DFT results

According to r²SCAN+rVV10, one Ar atom in amorphous phase of Al2SiO5 (at one cell's lowest site, centred 2.48 Å from the nearest atom of the undisturbed glass, closest contact Ar to O 2.80 Å, at rest) (remark: a learned potential made the glass; bonds of the glass change; counted from a lower form of the glass) has a net charge on the Ar atom by Bader partitioning of -0.02 e, a max. glass-atom displacement of 0.66 Å and a glass strain energy of 0.25 eV.